| formula | space group | system | theory | remark | result |
|---|---|---|---|---|---|
| EtSH adsorbed on amorphous Si3N4 with 4.3 NH2 and 4.3 NH per nm² | - | adsorbed as the whole molecule, 0.86 per square nanometre | rev-vdW-DF2//r²SCAN+rVV10 | not checked against measurements; one small patch, and a learned potential made the glass; the surface is metastable, as it has a lower form | adsorption energy E_ads (negative = exothermic) -0.62 eV |
| peracetic acid oxidation of the Ge–Ge bond of the Ge model cluster GeH2(GeH3)–GeH3 in water | - | concerted oxidation with 3 additional explicit waters, etchant concentration 1 mol L⁻¹ | r²SCAN-D4/SMD//B3LYP-D4 | this method missed its lab check | Gibbs energy change ΔG for forming the prereaction complex from the separated reactants at 25 °C 22.4 kJ mol⁻¹; Gibbs energy of the transition state relative to the separated reactants (2 Ge-O bonds form, Ge-Ge breaks and O-O breaks, 25 °C) 98.1 kJ/mol; relative Gibbs energy of the post-reaction complex (25 °C, separated reactants as zero) -320.5 kJ mol⁻¹ |
| amorphous-phase InGaZnO4 | - | O atom (bonded to 1 Ga and 3 Zn; 2.26 Å from the defect) at an O vacancy (charge +2; the missing O was bonded to 1 In, 1 Ga and 2 Zn; nearest metals Ga at 2.0 Å, Zn at 2.1 Å, Zn at 2.2 Å, In at 2.4 Å and Ga at 3.5 Å) | LAK on r²SCAN geometries | such values missed their lab check; a learned potential made the glass | nuclear quadrupole coupling constant C_Q of ¹⁷O -3.16 MHz |
| isolated neutral Zr–Cs atom pair | - | lowest-lying state found, measured from the free-atom dissociation limit | scalar-relativistic CCSD(T) | not checked against measurements | pair potential V(r) at r = 1.4 Å 65.28 eV; pair potential V(r) at r = 1.5 Å 45.33 eV; pair potential V(r) at r = 1.6 Å 31.66 eV; pair potential V(r) at r = 1.8 Å 15.19 eV; pair potential V(r) at r = 2 Å 7.067 eV; pair potential V(r) at r = 2.8 Å 0.014 eV |
| alpha-Al2O3 | R-3c | Sb on Al's site, net spin 0 μB at charge +2 and 1 μB at charge +1 | r²SCAN + one-dimensional multiphonon theory with HSE06 coupling | one charge is never the lowest (negative U); such values missed their lab check badly, and real capture can be far faster | direct NMP hole capture cross section, 300 K, charge state +1 3.2e-22 cm² |
| w-GaN:Lu with Lu at 8.33% of cation sites | - | zero stress, one Ga44Lu4N48 special quasirandom structure (SQS) | r²SCAN+rVV10 | - | average Bader charge of Ga 1.66 e; average Bader charge of Lu 1.96 e; average Bader charge of N -1.68 e |
| vacancy-compensated Nd-doped HfO2 (monoclinic, P21/c) with 6.25% Nd on cation sites and 1.56% vacancies on O sites | - | zero stress, one Hf30Nd2O63 special quasirandom structure (SQS) | hybrid DFT (HSE06) | not checked against measurements; 4f levels left out | calculated bandgap (counting any defect levels) 5.10 eV |
| layered hexagonal (held flat) AlN with B on 25% of the cation sites, with the dopants filling adjacent basal planes in turn | - | stress-free, Al36B12N48 cell | DFT (r2SCAN) | not checked against measurements | a 3.269 Å; unit-cell edge c 4.096 Å |
| the gas-phase reaction CrBr4 → CrBr3 + Br | - | - | a collision-limit estimate on r²SCAN-D4//PBE0-D3(BJ) | not checked against measurements | upper limit of log10 k∞ (k∞ in s⁻¹) at 200 °C -8.3; upper limit of log10 k∞ (k∞ in s⁻¹) at 300 °C -3.8; upper limit of log10 k∞ (k∞ in s⁻¹) at 400 °C -0.6 |
| amorphous SiO2 with 4.1 OH/nm² | - | reaction [C2H3O2]* + Hf(OiPr)4 → OiPr* + [C2H3O2]Hf(OiPr)3 (Hf(OiPr)4 = tetraisopropoxohafnium) at a full inhibitor layer of acetic acid (bound by AcOH + OH* → C2H3O2* + H2O; 3.4 per nm²), lateral cell area 1.45 nm², under 10 Pa of gas | transition-state theory on HSE06-D3(BJ)//r²SCAN+rVV10 | not checked against measurements; an unconfirmed saddle; one patch of a glass that a learned potential made; the slab has a lower form; with estimated vibrations | log10(r_net / s⁻¹) per site at 150 °C, competing reactions neglected -0.1; log10(r_net / s⁻¹) per site at 250 °C, competing reactions neglected -1.2; log10(r_net / s⁻¹) per site at 350 °C, competing reactions neglected -2.0 |
| aqueous [Zn(C3H3O4)(H2O)5]⁺ | - | octahedral, singlet, ligand bound by 1 carboxyl O, protonated at carboxyl O; ligand, in any protonation state: malonate | ωB97M-V/SMD//B3LYP-D4 with no outer waters | - | Zn–ligand Wiberg bond order (carboxyl O donor) 0.14; lowest Zn–O(H2O) WBI 0.10; largest Zn–water Wiberg bond order 0.12 |
| gas-phase reaction InMe3 + HF → InMe2F + CH4 | - | - | r²SCAN-D4//PBE0-D3(BJ) | not checked against measurements | ΔrH(298 K) -127.7 kJ mol⁻¹ |
| Ru(0001) surface with a 1/4 ML p(2×2) oxygen adlayer in hcp hollow sites | - | C atom (bonded to H and 2 N) of intact adsorbed imidazole, 0.99 nm⁻² coverage | RPBE ΔSCF on r²SCAN+rVV10 geometries | its lab check passed, but had no case like this | C 1s core-level binding energy (CLBE, Fermi-level reference, aligned to one measured peak) 285.91 eV |
| rock salt zirconium(III) nitride | Fm-3m, cubic | diffusion of the C_N-V_N complex, path: the lowest for long-range travel | DFT-PBEsol | a rival form or path lies close; not checked against measurements | migration barrier at a hydrostatic volumetric strain of -1.5% 4.845 eV; migration barrier at a hydrostatic volumetric strain of +1.5% 4.614 eV; activation energy for migration in the most favorable orientation, (001) biaxial strain of -2% 4.611 eV; activation energy for migration in the most favorable orientation, (001) biaxial strain of +2% 3.951 eV; minimum hopping barrier among orientations at ε = -1% under uniaxial stress σ ∥ [100] 4.544 eV; minimum hopping barrier among orientations at ε = +1% under uniaxial stress σ ∥ [100] 4.560 eV |
| coherent epitaxial Fe film on Mo(100) | - | - | r²SCAN+rVV10 | - | pseudomorphic strain of the layer relative to its own body-centred cubic (100) plane (positive when stretched) 10.1 % |
| a-SiCN:H (21 at.% H, Si46N32C26H28) | - | one He atom, lowest-energy site in one cell, centered 2.23 Å from the nearest atom of the pristine glass, shortest contact He–H 2.23 Å | r²SCAN+rVV10 | not checked against measurements; the glass is a bond-switching model | incorporation energy relative to the isolated gas species (negative if bound) -0.03 eV; ZPE term in the dissolution energy 0.02 eV |